DFT results

With r2SCAN, we obtain for missing O atom with S added, near the boundary of amorphous SiO₂ on amorphous InGaZnO₄ (model 2) (1.2 Å from interface 1 on the amorphous InGaZnO₄ side) (remark: one site in one model; shallow levels aren't counted; includes a wider rearrangement of the stack; its depth differs with its charge) a thermodynamically stable charge state with EF at the valence band maximum of amorphous InGaZnO₄ of 2 e and a thermodynamically stable charge state for EF at the a-InGaZnO₄ CBM of 0.00 e.

Calculations on O vacancy near the amorphous Al₂O₃/amorphous InGaZnO₄ interface (2.5 Å from interface 2 on the amorphous InGaZnO₄ side) with r2SCAN (remark: one site in one model; shallow levels aren't counted; a nearby site is lower; a lower state of another sort isn't counted; a lower structure may be missing) yield a thermodynamically stable charge state with EF at the valence band maximum of amorphous InGaZnO₄ of 2 e and a thermodynamically stable charge state for EF at the a-InGaZnO₄ CBM of 0.00 e.